Task: estimate the HSE06@PBE result for the (110) surface plane of CsTlClI (P4mm) (6.8 Å thick layer).
Answer: ionization energy 5.46 eV

Task: estimate the GGA-PBEsol result for the (010) surface plane of monoclinic lithium zirconium oxide (4.5 Å thick layer).
Answer: ionization energy 4.61 eV

Task: estimate the PBE0@PBE result for a sheet of Janus SnSSe (P3m1) (1 layer) (remark: doubtful).
Answer: ionization energy 6.84 eV

Task: estimate the r²SCAN result for the (11-20) surface of Al2O3 (R3m) (7.5 Å film).
Answer: ionization energy 6.95 eV

Task: estimate the GGA-PBE result for the (110) surface of zinc-blende CdSe (F-43m) (13.1 Å film).
Answer: ionization energy 5.69 eV
Experiment gives CdSe (wurtzite, P63mc) an ionisation energy of 6.62 eV ((110) face, photothreshold).

Task: estimate the WC result for the (111) surface plane of cuprite-type argentous oxide (5.4 Å thick layer).
Answer: ionization energy 5.38 eV

Task: estimate the GGA-PBEsol result for a film, in (110) orientation, of gallium(III) antimonide (thickness ≈ 11 Å, P substituted for the outermost Sb).
Answer: ionization energy 4.78 eV

Task: estimate the LDA result for the (100) surface of Sc2InN3 (C2/m) (9.5 Å film).
Answer: ionization energy 4.47 eV

Q: What does rev-vdW-DF2 give for the (100) surface plane of CsCNS (Pnma) (11.9 Å thick layer)?
A: The ionization energy is 5.45 eV.

Q: What does GGA-PBE give for the (010) surface plane of ordered Ga0.5Al0.5As (Cm) (4.0 Å thick layer)?
A: The ionization energy is 5.28 eV.

Q: What does GGA-PBE give for the (010) surface plane of ordered Hf0.5Ti0.5O2 (P21/m) (3.6 Å thick layer)?
A: The ionization energy is 7.81 eV.

Task: estimate the GGA-PBE result for the (11-20) surface plane of ZnHg2S2Se (P3m1) (8.3 Å thick layer).
Answer: ionization energy 5.72 eV

Q: What does GGA-PBEsol give for the (11-20) surface of MgZnO2 (R-3m) (6.0 Å film)?
A: The ionization energy is 4.91 eV.

Q: What does HSE06@PBE give for the (11-20) surface plane of CuPt-ordered In0.5Al0.5P (4.0 Å thick layer)?
A: The ionization energy is 6.20 eV.

Task: estimate the LDA result for the (010) surface plane of barium cadmium antimonide Ba3Cd2Sb4 (C2/m) (4.9 Å thick layer).
Answer: ionization energy 3.49 eV

Task: estimate the GGA-PBE result for the (11-20) surface of HgZn2SeTe2 (P3m1) (8.6 Å film).
Answer: ionization energy 5.13 eV

Q: What does LDA give for the (100) surface plane of indium gallium nitride In2GaN3 (Cmc21) (5.2 Å thick layer)?
A: The ionization energy is 5.09 eV.

Q: What does HSE06@PBE give for a two-dimensional structure of AsPS3 (P21/c) (N = 4 layers)?
A: The ionization energy is 6.19 eV.

Q: What does r2SCAN+D4 give for the (11-20) surface plane of ordered Hg0.5Zn0.5Te (R3m) (8.9 Å thick layer)?
A: The ionization energy is 5.33 eV.

Q: What does r²SCAN give for a film, in (11-20) orientation, of potassium bismuth disulfide (thickness ≈ 10 Å, Ag substituted for the outermost K)?
A: The ionization energy is 5.43 eV.

Task: estimate the LDA result for the (010) surface plane of titanium(IV) oxide (Pnma) (9.2 Å thick layer).
Answer: ionization energy 7.64 eV
In experiments on TiO2 (phase not stated), the ionisation energy is 7.3 eV.

Q: What does HSEsol give for the (010) surface plane of TiSiN2O (Cc) (5.8 Å thick layer)?
A: The ionization energy is 6.10 eV.

Q: What does r²SCAN give for the (001) surface plane of ruthenium ditelluride (Pa-3) (9.6 Å thick layer)?
A: The ionization energy is 4.92 eV.

Task: estimate the LDA result for the (100) surface plane of Te5Se (C2) (5.8 Å thick layer).
Answer: ionization energy 5.71 eV